Relaxed structures from a DFT study of interstitial O near the interface of SiO2 on 4H-SiC(1-100)

They can include metastable forms and reference structures, such as a clean host or a free molecule. Learned potentials proposed many of the starting structures, and made any amorphous part.

A periodic cell (C80H4O70Si112, charge +2), relaxed in r2SCAN:
266
Lattice="12.3112 0 0 0 10.0772 0 -0.1149 0.7693 25.09" pbc="T T T"
Si 4.573 5.245 0.17
C 1.456 7.158 0.213
C 4.659 7.16 0.166
H 3.022 10.014 0.176
Si 1.464 5.271 0.289
C 10.638 6.971 0.299
Si 10.626 5.085 0.383
O 7.502 7.332 0.537
C 7.682 4.869 0.645
Si 12.268 2.621 1.147
Si 3.011 2.766 1.109
C 6.292 4.533 1.07
C 12.241 4.515 1.145
Si 3.02 7.74 1.132
Si 6.118 2.612 1.198
C 8.971 4.48 1.224
C 3.057 4.66 1.184
Si 12.232 7.724 1.177
Si 9.167 7.802 1.18
C 3.023 9.609 1.198
C 9.15 9.643 1.201
C 12.196 9.602 1.187
C 6.118 9.655 1.218
Si 9.135 2.601 1.298
Si 6.015 7.82 1.258
Si 1.469 0.168 2.045
C 1.505 2.069 2.017
C 4.532 2.106 2.017
Si 4.542 0.205 2.064
Si 10.706 0.16 2.117
C 7.61 2.029 2.142
C 10.721 2.063 2.087
Si 7.629 0.156 2.152
Si 12.255 5.183 2.946
C 3.026 7.121 2.92
C 9.166 7.089 2.909
C 12.252 7.081 2.934
Si 3.026 5.233 2.955
Si 6.111 5.2 2.985
Si 9.139 5.194 3.027
C 6.085 7.095 2.953
Si 1.488 2.688 3.82
Si 4.543 2.691 3.83
C 1.486 4.579 3.83
C 4.564 4.58 3.818
C 10.705 4.57 3.825
Si 1.48 7.732 3.834
Si 10.723 7.717 3.844
C 1.471 9.62 3.823
C 4.558 9.631 3.831
Si 7.628 2.675 3.898
Si 10.721 2.679 3.865
C 7.621 4.572 3.876
Si 4.539 7.742 3.854
Si 7.636 7.721 3.864
C 7.641 9.597 3.885
C 10.708 9.603 3.863
Si 3.01 0.172 4.728
Si 12.257 0.168 4.743
C 3.014 2.067 4.709
C 6.08 2.062 4.721
C 9.183 2.06 4.746
C 12.261 2.065 4.718
Si 6.089 0.169 4.75
Si 9.184 0.162 4.771
Si 1.481 5.212 5.625
Si 4.563 5.215 5.621
Si 10.716 5.212 5.629
C 1.485 7.107 5.609
C 4.562 7.109 5.612
C 7.649 7.099 5.618
C 10.716 7.101 5.609
Si 7.637 5.211 5.662
Si 3.015 2.691 6.495
Si 6.096 2.689 6.5
Si 9.191 2.689 6.532
Si 12.255 2.692 6.506
C 3.026 4.581 6.5
C 6.091 4.578 6.496
C 9.189 4.579 6.51
C 12.249 4.582 6.503
Si 3.023 7.731 6.517
Si 6.107 7.734 6.51
Si 9.189 7.732 6.524
Si 12.256 7.73 6.518
C 3.018 9.619 6.495
C 6.106 9.618 6.505
C 9.191 9.617 6.526
C 12.256 9.617 6.507
C 4.559 2.065 7.347
C 1.473 2.068 7.372
C 7.641 2.067 7.374
C 10.733 2.075 7.415
Si 4.561 10.248 7.384
Si 1.481 10.251 7.4
Si 7.649 10.251 7.404
Si 10.732 10.254 7.424
Si 3.034 5.213 8.304
Si 6.1 5.214 8.273
Si 9.194 5.218 8.3
Si 12.245 5.216 8.302
C 3.039 7.107 8.288
C 6.126 7.105 8.266
C 9.195 7.11 8.287
C 12.254 7.109 8.295
Si 4.572 2.695 9.109
C 7.639 4.585 9.118
C 4.577 9.606 9.14
Si 1.468 2.689 9.151
Si 7.646 2.698 9.153
Si 10.737 2.704 9.215
C 1.473 4.579 9.158
C 4.587 4.584 9.185
C 10.715 4.595 9.226
Si 1.494 7.736 9.175
Si 4.602 7.723 9.169
Si 7.659 7.739 9.18
Si 10.716 7.74 9.208
C 1.482 9.621 9.168
C 7.662 9.623 9.165
C 10.739 9.628 9.192
C 3.032 2.039 9.931
C 6.091 2.062 9.977
C 9.18 2.071 10.039
Si 3.042 10.22 10.03
Si 6.11 10.255 10.021
C -0.03 2.09 10.126
Si -0.039 10.265 10.105
Si 9.201 10.265 10.073
Si 1.476 5.23 10.931
Si 7.636 5.229 10.872
C 1.506 7.121 10.944
C 4.651 7.106 10.947
Si 4.636 5.213 11.008
Si 10.712 5.252 11.04
C 7.669 7.126 10.956
C 10.702 7.144 11.008
Si 3.023 2.695 11.634
Si 6.056 2.67 11.737
Si 9.199 2.68 11.816
C 3.023 4.584 11.759
C 9.115 4.555 11.789
Si 3.097 7.694 11.794
Si -0.039 7.763 11.826
C 3.062 9.564 11.803
C 6.125 9.667 11.783
C 6.197 4.544 11.878
C -0.046 4.646 11.928
Si 6.161 7.794 11.854
Si 9.167 7.811 11.896
C -0.031 9.624 11.891
C 9.211 9.688 11.857
Si -0.023 2.752 11.952
C 4.505 2.082 12.601
C 7.594 2.109 12.65
C 1.603 2.045 12.673
C 10.725 2.087 12.73
Si 1.558 10.218 12.698
Si 4.577 10.27 12.672
Si 7.637 10.321 12.697
Si 10.756 10.294 12.806
O 8.695 4.936 13.158
O 3.272 6.927 13.248
O 12.241 7.104 13.324
Si 7.155 4.442 13.547
Si 2.989 5.333 13.47
O 6.374 7.481 13.478
O 8.969 7.552 13.524
Si 0.088 5.503 13.606
H 10.653 2.474 13.757
O 7.298 2.828 13.902
O 2.124 2.512 13.972
Si 3.77 2.772 14.139
H 4.606 9.811 14.076
O 1.561 5.24 14.207
O 1.721 9.687 14.213
O 7.6 9.707 14.209
O 4.017 4.402 14.325
Si 7.649 8.076 14.351
O 10.843 9.845 14.376
O 11.37 5.052 14.75
O 6.688 5.127 14.896
O 4.24 2.087 15.497
Si 1.767 9.003 15.67
O 2.801 7.748 15.783
O 7.653 7.796 15.945
Si 11.207 9.42 15.9
O 0.248 8.524 15.979
Si 11.331 4.682 16.318
O 11.014 3.097 16.425
Si 6.128 5.191 16.406
O 5.115 6.458 16.43
O 9.969 8.67 16.575
O 2.282 10.146 16.709
O 11.509 0.613 16.841
Si 4.033 7.568 16.831
Si 4.207 2.876 16.913
O 5.49 3.825 16.984
O 2.955 3.898 17.024
O 10.115 5.494 16.976
O 0.436 4.943 17.103
O 4.631 9.086 17.089
Si 8.536 8.346 17.223
O 7.415 5.297 17.336
Si 11.712 2.057 17.446
O 0.954 2.439 17.671
Si 3.574 10.207 17.692
Si 1.541 3.948 17.777
O 4.152 1.625 17.946
Si 8.848 5.568 17.966
O 7.821 9.632 17.959
O 3.385 7.123 18.258
O 8.747 7.163 18.341
O 11.063 2.235 18.915
O 9.051 4.407 19.099
O 3.13 9.642 19.153
O 1.844 4.345 19.319
Si 8.148 10.262 19.436
Si 3.444 8.102 19.542
O 7.996 1.834 19.632
O 9.726 9.852 19.552
O 4.937 8.048 20.138
O 12.038 8.3 20.061
Si 8.641 3.262 20.191
Si 11.327 2.24 20.508
Si 10.937 9.42 20.526
O 7.175 9.495 20.538
O 2.33 7.583 20.565
Si 1.253 4.398 20.812
O 7.135 6.857 20.881
Si 0.784 7.411 20.949
O 11.666 0.719 20.978
O 0.209 3.187 21.026
O 0.471 5.822 20.976
Si 6.259 8.225 21.006
O 9.92 2.808 21.093
O 7.715 4.184 21.216
O 10.125 8.752 21.74
Si 7.838 5.699 21.757
O 2.478 4.187 21.904
O 9.407 6.178 22.053
O 0.641 7.969 22.46
O 5.676 8.298 22.568
Si 9.787 7.615 22.755
O 2.987 8.89 23.133
O 7.041 5.792 23.221
Si 2.754 4.499 23.459
O 8.403 7.939 23.549
Si 1.419 8.775 23.602
Si 4.538 8.881 23.584
O 0.789 10.292 23.697
O 4.972 10.456 23.742
O 4.115 5.403 23.764
O 7.628 0.793 23.901
O 10.462 0.791 23.903
O 1.464 5.409 23.885
O 10.845 7.901 23.986
H 10.395 5.368 24.085
Si 7.517 6.858 24.335
O 2.858 3.256 24.55
Si 11.967 0.999 24.554
Si 6.157 1.072 24.585
Si 9.05 1.17 24.61
O 12.167 2.621 24.76
O 5.989 2.688 24.79
O 9.029 2.792 24.857

A periodic cell (C80H4O70Si112), relaxed in r2SCAN:
266
Lattice="12.3112 0 0 0 10.0772 0 -0.1149 0.7693 25.09" pbc="T T T"
C 1.473 7.172 0.242
C 4.695 7.168 0.196
H 3.042 10.023 0.199
Si 4.584 5.247 0.255
Si 1.453 5.285 0.323
C 10.624 7.013 0.307
Si 10.579 5.13 0.433
C 7.627 4.659 0.551
O 7.617 7.493 0.692
Si 3.012 2.775 1.15
C 6.163 4.505 1.148
Si 3.057 7.748 1.148
Si 12.258 2.647 1.171
Si 6.094 2.652 1.194
C 12.223 4.541 1.16
C 3.029 4.668 1.217
Si 12.222 7.743 1.17
Si 9.137 7.824 1.218
C 3.031 9.616 1.22
C 12.211 9.623 1.211
C 9.191 9.688 1.245
Si 9.136 2.693 1.275
C 9.001 4.542 1.288
Si 6.122 7.827 1.259
C 6.119 9.682 1.25
C 1.499 2.085 2.042
C 4.516 2.093 2.046
Si 1.478 0.183 2.057
Si 4.552 0.216 2.08
Si 10.718 0.201 2.137
C 7.614 2.067 2.133
C 10.726 2.089 2.106
Si 7.646 0.198 2.154
Si 6.092 5.221 2.936
C 3.037 7.136 2.942
C 12.254 7.103 2.943
Si 3.027 5.247 2.979
Si 9.144 5.239 3.008
Si 12.244 5.203 2.962
C 6.096 7.123 2.983
C 9.193 7.136 2.973
Si 1.489 2.707 3.834
Si 4.546 2.712 3.831
C 4.559 4.598 3.846
Si 1.487 7.748 3.832
C 1.48 9.636 3.842
Si 7.632 2.716 3.877
Si 10.723 2.713 3.865
C 1.481 4.598 3.853
C 7.615 4.607 3.88
C 10.709 4.599 3.86
Si 7.648 7.746 3.871
Si 10.728 7.742 3.861
Si 4.563 7.754 3.858
C 4.565 9.643 3.855
C 7.65 9.628 3.9
C 10.726 9.63 3.889
Si 3.022 0.189 4.733
Si 6.101 0.193 4.747
C 3.017 2.083 4.728
C 6.088 2.086 4.729
C 12.264 2.087 4.738
Si 9.191 0.19 4.77
Si 12.266 0.19 4.751
C 9.185 2.087 4.754
Si 1.485 5.228 5.634
Si 4.569 5.228 5.621
Si 7.639 5.232 5.643
Si 10.725 5.231 5.633
C 1.493 7.124 5.622
C 4.57 7.124 5.631
C 7.659 7.123 5.64
C 10.734 7.122 5.636
Si 3.023 2.708 6.498
Si 6.105 2.71 6.493
Si 9.196 2.712 6.525
Si 12.262 2.711 6.511
C 3.032 4.598 6.519
C 6.099 4.596 6.509
C 9.192 4.6 6.521
C 12.256 4.6 6.528
Si 3.034 7.745 6.517
Si 9.199 7.749 6.525
Si 12.268 7.747 6.525
Si 6.118 7.75 6.51
C 3.027 9.634 6.511
C 6.115 9.636 6.516
C 9.201 9.637 6.537
C 12.269 9.635 6.524
C 1.482 2.083 7.386
C 4.569 2.081 7.357
C 7.649 2.085 7.384
C 10.738 2.092 7.425
Si 1.492 10.267 7.402
Si 4.573 10.264 7.383
Si 7.658 10.269 7.401
Si 10.74 10.272 7.422
Si 3.045 5.226 8.303
Si 6.112 5.229 8.269
Si 9.202 5.233 8.295
Si 12.257 5.23 8.307
C 3.049 7.12 8.301
C 6.137 7.12 8.276
C 9.207 7.125 8.299
C 12.269 7.123 8.312
Si 4.584 2.709 9.108
C 7.649 4.599 9.13
C 4.59 9.62 9.148
Si 1.48 2.701 9.152
Si 7.655 2.712 9.151
Si 10.745 2.717 9.212
C 1.488 4.591 9.168
C 4.6 4.597 9.195
C 10.722 4.608 9.236
Si 1.507 7.748 9.181
Si 4.614 7.737 9.166
Si 7.67 7.752 9.177
Si 10.728 7.753 9.206
C 1.496 9.633 9.179
C 7.673 9.637 9.173
C 10.75 9.642 9.199
C 3.045 2.052 9.941
C 6.102 2.074 9.989
C 9.189 2.084 10.048
Si 3.056 10.233 10.029
Si 6.122 10.267 10.023
C -0.02 2.098 10.13
Si -0.028 10.273 10.101
Si 9.21 10.279 10.069
Si 1.496 5.239 10.927
Si 7.65 5.239 10.875
C 4.666 7.116 10.95
Si 4.651 5.223 11.003
Si 10.723 5.261 11.038
C 1.521 7.13 10.959
C 7.683 7.137 10.958
C 10.717 7.153 11.011
Si 3.038 2.705 11.637
Si 6.068 2.679 11.742
Si 9.209 2.69 11.82
C 3.042 4.593 11.765
C 9.127 4.567 11.804
Si 3.115 7.705 11.794
Si -0.029 7.764 11.833
Si 6.175 7.802 11.849
C 3.078 9.575 11.807
C 6.138 9.676 11.792
Si -0.011 2.757 11.942
C -0.025 4.648 11.913
C 6.209 4.553 11.888
Si 9.184 7.819 11.883
C -0.016 9.628 11.892
C 9.222 9.697 11.858
C 4.516 2.092 12.619
C 1.614 2.055 12.672
C 7.605 2.115 12.662
C 10.738 2.093 12.732
Si 1.571 10.227 12.69
Si 4.59 10.279 12.677
Si 7.652 10.325 12.702
Si 10.77 10.298 12.793
O 8.702 4.939 13.178
O 3.305 6.941 13.251
O 12.232 7.088 13.331
Si 3.016 5.349 13.465
O 6.392 7.478 13.475
O 8.996 7.55 13.511
Si 7.158 4.448 13.552
Si 0.118 5.485 13.581
H 10.673 2.477 13.759
O 7.305 2.834 13.916
O 2.124 2.523 13.978
H 4.618 9.82 14.082
Si 3.769 2.783 14.15
O 1.589 5.266 14.201
O 1.734 9.696 14.207
O 7.621 9.697 14.213
O 4.023 4.411 14.342
Si 7.675 8.064 14.335
O 10.862 9.829 14.358
O 11.433 4.921 14.701
O 6.672 5.126 14.902
O 4.206 2.105 15.524
Si 1.795 8.996 15.653
O 2.846 7.756 15.757
O 7.697 7.741 15.918
Si 11.243 9.401 15.872
O 0.28 8.497 15.957
Si 11.362 4.647 16.285
Si 6.14 5.18 16.422
O 11.004 3.084 16.503
O 5.134 6.453 16.495
O 10.006 8.663 16.556
O 2.296 10.14 16.697
O 11.571 0.603 16.785
O 10.132 5.542 16.79
Si 4.201 2.881 16.946
Si 4.033 7.561 16.856
O 5.501 3.811 16.997
O 2.979 3.93 17.112
O 0.444 4.936 17.102
O 4.63 9.077 17.138
Si 8.58 8.294 17.192
O 7.447 5.255 17.331
Si 11.752 2.018 17.462
O 0.989 2.437 17.647
Si 3.56 10.199 17.714
Si 1.537 3.954 17.822
Si 8.925 5.524 17.856
O 7.821 9.559 17.898
O 4.146 1.616 17.966
O 3.3 7.123 18.241
O 8.821 7.103 18.294
O 9.273 4.281 18.853
O 11.153 2.079 18.95
O 3.059 9.637 19.155
O 8.015 1.798 19.432
O 1.765 4.325 19.378
Si 8.107 10.218 19.37
Si 3.35 8.087 19.544
O 9.671 9.792 19.557
Si 8.69 3.215 19.958
O 4.85 8.021 20.106
O 11.88 8.216 20.203
O 7.061 9.53 20.444
O 2.209 7.566 20.529
Si 11.303 2.157 20.558
Si 10.78 9.348 20.644
O 7.11 6.908 20.73
O 7.678 4.215 20.755
Si 1.207 4.353 20.895
O 9.869 2.784 20.996
Si 0.7 7.368 21.039
Si 6.189 8.231 20.958
O 0.183 3.109 21.084
O 0.415 5.77 21.068
O 11.534 10.718 21.096
Si 7.799 5.651 21.48
O 9.842 8.713 21.782
O 9.353 6.114 21.882
O 2.452 4.168 21.956
O 0.643 7.961 22.53
O 5.63 8.283 22.503
O 6.909 5.421 22.835
Si 9.623 7.501 22.779
O 3.005 8.89 23.149
Si 2.756 4.515 23.516
O 8.217 7.521 23.582
Si 4.568 8.857 23.611
Si 1.446 8.787 23.65
O 0.803 10.303 23.719
O 5.022 10.428 23.745
O 4.101 5.427 23.816
O 7.657 0.806 23.941
O 10.482 0.81 23.923
O 1.454 5.418 23.915
O 10.693 7.938 23.952
H 10.341 5.437 24.11
Si 7.441 6.209 24.116
Si 11.98 1.017 24.584
Si 6.174 1.074 24.622
O 2.853 3.262 24.586
Si 9.075 1.194 24.659
O 12.186 2.641 24.782
O 5.96 2.683 24.796
O 9.076 2.817 24.856

A periodic cell (C80H4O70Si112), relaxed in r2SCAN:
266
Lattice="12.3112 0 0 0 10.0772 0 -0.1149 0.7693 25.09" pbc="T T T"
C 7.853 7.088 0.09
Si 7.649 5.178 0.178
H 3.014 9.899 0.196
C 10.817 7.024 0.334
C 1.635 7.19 0.312
Si 10.769 5.131 0.353
Si 1.518 5.299 0.379
Si 6.18 7.949 0.351
Si 4.588 5.27 0.489
C 6.159 9.737 0.957
C 6.156 4.534 1.139
C 9.164 4.54 1.13
Si 9.25 7.757 1.136
C 9.2 9.649 1.139
Si -0.003 2.647 1.175
Si 6.147 2.701 1.182
Si 9.2 2.696 1.229
Si 3.049 2.776 1.155
C 0 4.535 1.199
Si 0.021 7.752 1.2
C 12.239 9.627 1.207
C 3.018 4.645 1.305
C 4.939 7.03 1.266
C 3.048 9.603 1.252
Si 3.132 7.745 1.387
Si 4.613 0.187 1.984
Si 7.644 0.176 2.005
C 1.535 2.068 2.045
C 4.579 2.084 2.012
Si 1.49 0.178 2.069
Si 10.713 0.178 2.089
C 7.66 2.061 2.076
C 10.749 2.074 2.08
C 5.826 6.991 2.791
Si 6.06 5.144 2.939
Si 9.141 5.199 2.91
C 9.132 7.097 2.89
Si 12.242 5.186 2.974
C 12.221 7.087 2.959
Si 2.981 5.219 3.055
C 2.916 7.102 3.107
Si 7.529 7.717 3.673
Si 1.477 2.682 3.837
Si 4.539 2.668 3.82
Si 7.63 2.678 3.835
Si 10.707 2.688 3.842
C 7.617 4.569 3.822
C 10.68 4.578 3.827
Si 10.668 7.718 3.823
C 1.444 9.62 3.848
C 4.56 9.609 3.792
C 7.594 9.598 3.77
C 10.684 9.604 3.843
C 4.533 4.542 3.862
C 1.445 4.565 3.898
Si 1.402 7.734 3.91
Si 4.482 7.716 3.883
Si 3.004 0.16 4.703
Si 6.08 0.16 4.692
Si 9.14 0.154 4.703
Si 12.222 0.172 4.733
C 3.005 2.049 4.714
C 6.086 2.052 4.697
C 9.164 2.053 4.722
C 12.237 2.064 4.724
C 7.571 7.104 5.507
Si 4.537 5.198 5.623
Si 7.608 5.209 5.587
Si 10.681 5.211 5.605
C 4.526 7.097 5.644
C 10.677 7.102 5.601
Si 1.44 5.207 5.659
C 1.424 7.102 5.674
Si 2.995 2.685 6.484
Si 6.083 2.684 6.465
Si 9.16 2.689 6.495
Si 12.223 2.692 6.496
C 2.996 4.576 6.522
C 6.078 4.572 6.481
C 9.15 4.582 6.49
C 12.204 4.58 6.522
Si 2.986 7.724 6.525
Si 6.078 7.728 6.475
Si 9.126 7.729 6.452
Si 12.199 7.729 6.531
C 2.997 9.612 6.487
C 6.085 9.615 6.472
C 9.147 9.614 6.481
C 12.218 9.616 6.506
C 4.545 2.062 7.333
C 1.445 2.065 7.367
C 7.618 2.064 7.36
C 10.696 2.074 7.403
Si 1.451 10.249 7.379
Si 4.543 10.244 7.354
Si 7.619 10.249 7.369
Si 10.687 10.253 7.392
Si 6.08 5.212 8.244
C 6.103 7.105 8.247
C 9.148 7.112 8.247
Si 3.004 5.21 8.303
Si 9.158 5.218 8.267
Si 12.206 5.215 8.3
C 3.005 7.105 8.302
C 12.209 7.108 8.31
Si 1.439 2.689 9.135
Si 4.55 2.695 9.085
Si 7.619 2.698 9.128
C 7.611 4.585 9.107
Si 4.579 7.723 9.147
C 4.554 9.607 9.122
C 7.635 9.625 9.146
Si 10.702 2.705 9.193
C 1.438 4.579 9.164
C 4.566 4.585 9.177
C 10.676 4.597 9.222
Si 1.456 7.734 9.171
Si 7.628 7.74 9.154
Si 10.669 7.741 9.185
C 1.452 9.621 9.159
C 10.702 9.629 9.175
C 3.007 2.041 9.915
C 6.066 2.063 9.965
C 9.149 2.071 10.027
Si 3.016 10.221 10.007
Si 6.085 10.257 9.997
C 12.248 2.091 10.114
Si 9.17 10.267 10.053
Si 12.238 10.264 10.086
Si 1.442 5.233 10.928
Si 7.61 5.232 10.85
C 1.472 7.123 10.947
C 4.63 7.111 10.931
C 7.643 7.13 10.942
Si 4.613 5.218 10.987
Si 10.678 5.255 11.025
C 10.665 7.148 10.997
Si 2.999 2.701 11.611
Si 6.029 2.675 11.717
C 2.998 4.587 11.745
Si 9.17 2.684 11.795
C 9.087 4.559 11.774
Si 3.073 7.697 11.773
Si 6.137 7.799 11.839
Si 12.236 7.763 11.82
C 3.036 9.568 11.79
C 6.1 9.672 11.765
C 9.186 9.694 11.848
Si -0.056 2.758 11.931
C 6.172 4.548 11.865
C 12.228 4.651 11.936
Si 9.137 7.816 11.881
C 12.253 9.627 11.887
C 1.574 2.06 12.646
C 4.476 2.088 12.588
C 7.565 2.116 12.633
C 10.694 2.095 12.717
Si 1.534 10.235 12.68
Si 4.553 10.275 12.652
Si 7.611 10.329 12.675
Si 10.733 10.303 12.802
O 8.675 4.938 13.147
O 3.264 6.924 13.221
O 12.189 7.105 13.324
Si 2.967 5.336 13.449
Si 7.134 4.445 13.524
O 6.351 7.498 13.47
O 8.944 7.563 13.513
Si 0.055 5.507 13.622
H 10.623 2.487 13.742
O 2.089 2.534 13.948
O 7.274 2.833 13.889
Si 3.736 2.779 14.122
H 4.588 9.819 14.057
O 1.542 5.262 14.194
O 7.576 9.726 14.191
O 1.715 9.781 14.221
O 3.986 4.406 14.319
Si 7.628 8.096 14.338
O 10.847 9.887 14.386
O 11.385 5.065 14.819
O 6.674 5.139 14.87
O 4.193 2.087 15.481
O 2.829 7.787 15.643
Si 1.799 9.046 15.651
O 7.654 7.837 15.934
Si 11.226 9.448 15.906
O 0.283 8.578 15.974
Si 11.359 4.7 16.394
Si 6.137 5.177 16.388
O 5.08 6.404 16.421
O 11.025 3.119 16.514
O 10.028 8.598 16.531
Si 4 7.54 16.745
O 2.34 10.113 16.758
O 11.475 0.631 16.886
Si 4.235 2.85 16.91
O 5.532 3.785 16.943
O 4.68 9.025 17.006
O 2.999 3.876 17.103
O 10.155 5.523 17.07
O 0.479 4.939 17.163
Si 8.574 8.391 17.188
O 7.44 5.31 17.291
Si 11.729 2.065 17.521
O 0.986 2.43 17.694
Si 3.679 10.151 17.688
O 8.003 9.786 17.837
O 4.248 1.577 17.917
Si 1.577 3.937 17.851
Si 8.835 5.604 18
O 3.18 7.138 18.094
O 8.693 7.213 18.333
O 11.144 2.274 19.01
O 8.989 4.456 19.144
O 3.363 9.567 19.167
O 1.884 4.328 19.392
Si 3.528 7.968 19.445
Si 8.262 10.305 19.383
O 9.832 9.882 19.555
O 8.074 1.867 19.738
O 5.108 7.582 19.664
O 7.28 9.316 20.247
Si 8.643 3.364 20.315
O 12.025 8.357 20.35
O 2.408 7.599 20.54
Si 11.37 2.318 20.616
Si 6.172 8.216 20.728
Si 10.889 9.484 20.719
Si 1.337 4.448 20.911
O 0.548 5.868 21.029
O 11.631 0.797 21.123
O 0.291 3.228 21.13
Si 0.881 7.454 21.079
O 9.977 2.958 21.154
O 7.759 4.316 21.35
O 6.845 6.911 21.446
O 5.091 9.134 21.524
O 9.887 8.96 21.862
O 2.592 4.333 21.985
Si 7.784 5.758 22.149
O 9.279 6.442 22.24
O 0.899 7.939 22.607
Si 9.533 7.882 22.979
Si 4.623 9.526 22.986
O 3.073 9.239 23.264
O 5.027 0.979 23.358
Si 2.843 4.663 23.562
O 7.364 5.482 23.703
Si 1.567 8.862 23.729
O 0.813 10.318 23.736
O 7.692 0.987 23.777
O 8.175 8.251 23.812
O 10.53 0.86 23.879
O 5.518 8.59 23.919
O 1.476 5.447 23.964
H 10.687 5.456 24.038
O 4.105 5.685 23.973
O 10.795 8.064 23.994
Si 6.212 1.357 24.401
Si 12.004 1.038 24.584
Si 9.105 1.222 24.57
O 2.971 3.361 24.578
O 6.075 2.934 24.721
O -0.079 2.656 24.784
O 9.127 2.837 24.814
